| Formula | System | Method | Remark | Result |
|---|---|---|---|---|
| F-passivated 2×1 Si(100) surface with each dimer atom capped by a single F | one impact of a neutral 50 eV Ar atom, incident at 75° from the normal, on a line that passes 1.24 Å from F 1.5 Å above the top and 0.74 Å from F 1.5 Å above the top, slab at 0 K | r²SCAN molecular dynamics | not checked against measurements; one trajectory, not a mean | count of broken slab bonds among the remaining atoms after relaxation 2; bond formation count in the slab between the remaining atoms, after relaxing 2 |
| uncovered TiN(100) substrate | one impact of a neutral 25 eV Ar atom, incident along the normal, aimed at a point 0.1 Å from the middle of the widest gap between the top atoms, on a line that passes 1.40 Å from N at the top and 1.58 Å from N at the top, slab at 0 K | r²SCAN molecular dynamics | not checked against measurements; one trajectory, not a mean | N_broken (slab bonds, final) 0.00 |
| uncovered MgO(100) substrate | one impact of a neutral 50 eV Ar atom, incident along the normal, aimed at a point 0.1 Å from the highest atom, which is O, on a line that passes 0.09 Å from O at the top and 0.10 Å from Mg 2.1 Å below the top, slab at 0 K | PBEsol molecular dynamics | not checked against measurements; one trajectory, not a mean | count of broken slab bonds among the remaining atoms after relaxation 10; bond formation count in the slab between the remaining atoms, after relaxing 10 |
| low-quartz SiO2(0001) with 9.7 geminal silanols per square nanometre, in which 9.7 OH per square nanometre have been exchanged for F | one impact of a neutral 25 eV Ar atom, incident along the normal, aimed at a point 0.1 Å from the highest Si atom, on a line that passes 0.91 Å from F 1.3 Å above the top and 0.10 Å from Si at the top, slab at 0 K | r²SCAN molecular dynamics | not checked against measurements; one trajectory, not a mean | N_broken (slab bonds, final) 0.00 |
| ML MoS2 | one impact of a neutral 50 eV Ar atom, incident at 75° from the normal, on a line that passes 1.74 Å from S at the top and 1.81 Å from S at the top, slab at 0 K | r²SCAN molecular dynamics | not checked against measurements; one trajectory, not a mean | N_broken (slab bonds, final) 0.00 |
| bare (-111)-oriented monoclinic HfO2 surface | one impact of a neutral 50 eV Ar atom, incident at 75° from the normal, on a line that passes 0.52 Å from O at the top and 1.84 Å from Hf 0.9 Å below the top, slab at 0 K | r²SCAN molecular dynamics | not checked against measurements; one trajectory, not a mean | count of broken slab bonds among the remaining atoms after relaxation 3; bond formation count in the slab between the remaining atoms, after relaxing 3 |
| free sheet of graphene | one impact of a neutral 5 eV F atom, incident along the normal, aimed at a point 0.1 Å from the highest C atom, on a line that passes 0.10 Å from C at the top and 1.36 Å from C at the top, slab at 0 K | r²SCAN molecular dynamics | not checked against measurements; an atom too slow to escape was removed all the same; one trajectory, not a mean | N_broken (slab bonds, final) 0.00 |
| Mo(110), with half a layer of O in threefold hollows (2×1) | one impact of a neutral 35 eV Ar atom, incident along the normal, aimed at a point 0.1 Å from the highest atom, which is O, on a line that passes 0.10 Å from O 1.1 Å above the top and 1.65 Å from Mo at the top, slab at 0 K | r²SCAN molecular dynamics | not checked against measurements; one trajectory, not a mean | count of broken slab bonds among the remaining atoms after relaxation 4; bond formation count in the slab between the remaining atoms, after relaxing 6 |
| monolayer of WSe2 | one impact of a neutral 5 eV H atom, incident along the normal, aimed at a point 0.1 Å from the highest W atom, on a line that passes 1.84 Å from Se at the top and 1.87 Å from Se at the top, slab at 0 K | r²SCAN molecular dynamics | not checked against measurements; one trajectory, not a mean | N_broken (slab bonds, final) 0.00 |
| bare Cu(100) surface | one impact of a neutral 50 eV Ar atom, incident along the normal, on a line that passes 0.95 Å from Cu at the top and 1.75 Å from Cu at the top, slab at 0 K | r²SCAN molecular dynamics | not checked against measurements; an atom ended towards the impact's periodic image; one trajectory, not a mean | count of broken slab bonds among the remaining atoms after relaxation 15; bond formation count in the slab between the remaining atoms, after relaxing 7 |